Task: estimate the rev-vdW-DF2 result for the reaction Ru(MeCp)2* + O* → Ru(MeCp)* + cyclo[C(CH3)(O)CHCHCHCH]* on Ru(0001) (remark: this method puts whole depositions too far uphill).
Answer: reaction energy at infinite separation of the adsorbed species -0.83 eV

Task: estimate the rev-vdW-DF2 result for H loss from cyclo[CH2CH2CH2CH2CHCH]* to the surface, giving cyclo[CH2CH2CH2CHCHCH]* + H*, on Mo(321) (remark: not checked against measurements).
Answer: reaction energy at infinite separation of the adsorbed species -0.73 eV